Calculated properties

crystal & symmetry & system & theory & result \\
\hline
ordered Ga$_{0.75}$Al$_{0.25}$P & P$\bar{4}$3m, cubic & Ge incorporated on the Ga sublattice (GeGa), ordered phase of the alloy & DFT (r2SCAN) & Bader charge on Ge for defect charge state q = +1 0.79 e; Bader charge on Ge for defect charge state q = 0 0.70 e \\
rocksalt PbSe & - & Ge incorporated on the Pb sublattice (GePb) & r2SCAN+rVV10 & Bader charge on Ge for defect charge state q = 0 0.73 e \\